Calculations on a Zr atom (bonded to 7 O at 2.06 to 2.43 Å and 1 N at 2.82 Å; 2.9 Å into the amorphous ZrO2 from the electrode's outer plane) in a stack of amorphous ZrO2 between TiN(001) electrodes with LAK ΔSCF on r2SCAN geometries (remark: atoms' shifts narrowly missed their lab check; one small model of the interface; the stack has a lower, rebuilt form; a final state screened by an electron from the metal, up to 1 eV under the poorly screened one; the oxide's binding energies are probably too high) yield a Zr 3d binding energy relative to gas-phase ZrF4 (solid referenced to the Fermi level, gas to the vacuum level) of -8.31 eV.
Calculations on substitutional Se on the S site in freestanding 1T-PtS2 monolayer with HSE (remark: a hybrid suits the metal reservoir poorly; not checked against measurements) yield an E_f (q = 0) vs. solid Se and α-S of -0.01 eV.